| Crystal | Space group | Functional | Directionally averaged hole effective mass (harmonic mean) [m0] |
|---|---|---|---|
| Mg4SSe2Te | I-42m | GGA-PBEsol | 0.642 |